HSE06 hybrid DFT predicts that Pt at a substitutional site paired with Se at a substitutional site in c-elemental silicon (charge +1, spin 1/2, about C1 symmetry, nucleus: Pt with 3 Si at 2.32 to 2.34 Å and 1 Se at 2.52 Å, part of the defect and with the most spin) (remark: transition-metal guests' couplings missed their lab check; sensitive to the k-mesh; much of the isotropic part may be the PAW potential's error; rough, as it's sensitive to the k-mesh; the orbital term is left out, and may be large) has a principal ¹⁹⁵Pt hyperfine value (smallest in size) of 296 MHz, a principal ¹⁹⁵Pt hyperfine value (middle in size) of -558 MHz, a principal ¹⁹⁵Pt hyperfine value (largest in size) of -640 MHz and a core-polarization part of the isotropic ¹⁹⁵Pt hyperfine coupling of -112 MHz.

HSE06 hybrid DFT predicts that Pt on the Ti site in rutile titanium(IV) oxide (charge +1, spin 1/2, about C1 symmetry, nucleus: Pt with 6 O at 1.90 to 1.99 Å, part of the defect, 1.9 Å from the atom with the most spin) (remark: transition-metal guests' couplings missed their lab check; much of the isotropic part may be the PAW potential's error; the orbital term is left out, and may be large) has a principal ¹⁹⁵Pt hyperfine value (smallest in size) of -383 MHz, a principal ¹⁹⁵Pt hyperfine value (middle in size) of -394 MHz, a principal ¹⁹⁵Pt hyperfine value (largest in size) of -818 MHz and a core-polarization part of the isotropic ¹⁹⁵Pt hyperfine coupling of -644 MHz.